Calculated properties

## gaseous IrH2F2, name: difluorodihydridoiridium
binary-encounter-Bethe (BEB) theory on G0W0 levels//ωB97X-D3(BJ) results
remark: not checked against measurements
peak value of the total electron ionisation cross-section Q_ion: 9.25 Å²
electron kinetic energy at the ionisation cross-section peak (E_peak): 92 eV

## adsorbate-free Au(111) surface, ordered monolayer of the phosphonic acid C2H7O3P (R-PO(OH)2 → RPO3H* + ½ H2, R = ethyl), 3.43 molecules/nm², 1 per cell
optB88-vdW on rev-vdW-DF2 geometries results
remark: not checked against measurements; without the herringbone reconstruction
grafting energy per molecule from the vapour onto the ungrafted surface (favourable when negative): -0.67 eV

## rearranged amorphous SiO2 with F, one impact of a neutral 5 eV O atom, perpendicular impact, aimed 0.56 Å laterally from a F atom lying 1.4 Å beneath the top and 0.92 Å from a Si atom 2.3 Å beneath the top, 0 K slab
r²SCAN molecular dynamics results
remark: not checked against measurements; one trajectory, not a mean; a learned potential made the glass
relaxed depth of the O that stays, relative to the highest host atom, positive downward: 0.9 angstrom
post-relaxation number of broken bonds between the remaining slab atoms: 1
number of bonds formed in the slab between the remaining atoms after relaxation: 0.00

## diamond(100)-(2×1) with H on both atoms of every dimer, one each, etch step (*C)2CH2 + H(g) → (*C)CH3 + *C• (H• breaking the C-C back bond; once the site has reacted with 1 H2), 1.01 nm² slab cell
ωB97M-V//r²SCAN+rVV10 results
remark: not checked against measurements
adsorption energy of the unreacted molecule (negative = exothermic): 0.03 eV
energy of reaction, separated reactants to product: 0.08 eV

## amorphous multicomponent oxide with In, Ga and Zn cations in a mole ratio of 3:2:1, O atom (bonded to 1 In and 2 Ga; 3.11 Å from the defect) at an O vacancy (charge 0; the missing O was bonded to 1 In and 2 Ga; nearest metals Ga at 1.5 Å, Ga at 1.7 Å, In at 2.7 Å, Ga at 3.3 Å and Zn at 3.6 Å)
LAK on r²SCAN geometries results
remark: such values missed their lab check; a learned potential made the glass; the sign means little, as η is near 1
¹⁷O quadrupolar coupling constant C_Q: 4.12 MHz

## pristine MgO(100), etch step SF4(g) → F (on 1 Mg) + SF3 (on 2 Mg and 1 O), with the surface's Mg-O parted (SF4 breaking its S-F bond), A_cell = 1.41 nm²
HSE06-D3(BJ)//r²SCAN+rVV10 results
remark: not checked against measurements; a barrierless path may exist; the path starts from an adduct; the saddle covers only a later part of the step
energy barrier from the adsorbed reactants to the transition state: 0.57 eV
ΔETS vs. isolated reactants: -0.76 eV

## reaction Ru(EtCp)2* → Ru(EtCp)* + (EtCp)* on Al-terminated RuAl(100) precovered with 14.9 Al per nm², slab cell with a surface area of 1.61 nm²
harmonic transition-state theory on RPBE//rev-vdW-DF2 results
remark: the barrier may be too high, as the path starts above the reactants' lowest state; the layer is metastable; the path may rise further; only an estimate, as no saddle converged; may be too fast, as any rise to the separated fragments isn't counted; the reactant is unbound in this method, so this means little
log10 of the forward rate constant in s⁻¹ at 200 °C: -12.4
log10 of the forward rate constant in s⁻¹ at 300 °C: -7.9
log10 of the forward rate constant in s⁻¹ at 400 °C: -4.8

## cubic gallium(III) arsenide, Ti_Ga defect, charge 0, spin 1/2, about D2d symmetry, nucleus: As with 3 Ga at 2.45 to 2.46 Å and 1 Ti at 2.51 Å, 2.51 Å from the atom with the most spin, mean of 4 alike
r²SCAN on HSE06 geometries results
remark: the isotropic part lacks core polarization; in a test radical the isotropic part was over 25% off the all-electron value
⁷⁵As isotropic hyperfine coupling constant a_iso: -44.1 MHz
⁷⁵As anisotropic HFCC (A∥ − A_iso)/2: -5.26 MHz

## HfO2 in the tetragonal P42/nmc phase with 6.25% scandium and 3.12% tungsten substitution on the cation sublattice, zero external stress, random alloy modelled by one Hf29Sc2WO64 SQS
r²SCAN+rVV10 results
average bond length of W: 1.843 angstrom

## gas-phase dissociative ionization e⁻ + Ge(dmae)2 → Ge(dmae) + dmae⁺ (rearranged) + 2 e⁻, dmae: 2-dimethylaminoethoxo
ωB97M-V//ωB97X-D3(BJ) results
remark: not checked against measurements
thermochemical threshold at 0 K: 8.83 eV

## Nb (niobium metal) (space group Im-3m), nearest-neighbor O_i–V_Nb pair
DFT (r2SCAN) results
remark: not checked against measurements
site energy of O relative to its most favourable site, E_f − E_f,min: 2.12 eV

## ScF3(100) surface at a six-coordinate site, ligand transfer F* + AlCl(CH3)2 → CH3* + AlFCl(CH3), which hands CH3 to a top Sc atom (originally bonded to 6 F), 1.62 nm² slab cell
transition-state theory on r²SCAN+rVV10 results
remark: this method missed its lab check on barriers; a higher saddle may lie on the way; the products lie above the transition state
log10 of the rate constant of crossing the barrier in s⁻¹ from the start of the path, 150 °C: 4.9
log10 of the rate constant of crossing the barrier in s⁻¹ from the start of the path, 250 °C: 6.4
log10 of the rate constant of crossing the barrier in s⁻¹ from the start of the path, 350 °C: 7.4

## amorphous multicomponent oxide with In, Ga and Zn cations in a mole ratio of 1:2:1, O atom (bonded to 1 In and 2 Ga; 3.47 Å from the defect) at an O vacancy holding two H (charge 0; as two H on metals; the missing O was bonded to 1 In, 1 Ga and 1 Zn; nearest metals Zn at 1.8 Å, Ga at 2.1 Å, In at 2.6 Å, Ga at 3.1 Å and Ga at 3.2 Å)
DFT (r2SCAN) results
remark: not checked against measurements; a learned potential made the glass; with the core hole its sign may differ
initial-state O 1s core-level binding energy shift relative to the O average in the defect-free film: 0.07 eV
initial-state chemical shift of the O 1s XPS binding energy from the same atom's defect-free value: 0.07 eV

## amorphous In3GaZn2O8 with an amorphous Al2O3 overlayer, O atom (bonded to 1 H at 1.00 Å and 2 In at 2.13 to 2.23 Å; bonded to the added H; 2.2 Å into the amorphous In3GaZn2O8 from the interface) at C on O's site with added H (charge +5; 0.7 Å into the amorphous In3GaZn2O8 from the interface) in a stack
hybrid DFT (HSE06) results
remark: one small model of the interface; includes a wider rearrangement of the stack; an unsure alignment; atoms move off their sites
oxygen partial atomic charge (IAO scheme, ground state): -0.78 e

## glassy TiSi2O6, one Kr atom, lowest-energy interstitial site of one cell, centre 3.21 Å from the nearest pristine host atom, shortest contact with the host Kr···O 3.25 Å
rev-vdW-DF2 on r²SCAN+rVV10 geometries results
remark: not checked against measurements; a learned potential made the glass
incorporation energy relative to the isolated gas species (negative if bound): -0.26 eV

## Ga vacancy near the GaN(1-100)/SiO2 interface, 3.4 Å into the GaN from interface 2, site bonded to 4 N
hybrid DFT (HSE06) results
remark: one site in one model; the defect moves or rebonds away from this site; a broken-symmetry spin state; this method missed its lab check
effective correlation energy U_eff at charge state +2: 0.21 eV
effective correlation energy U_eff at charge state +1: -0.36 eV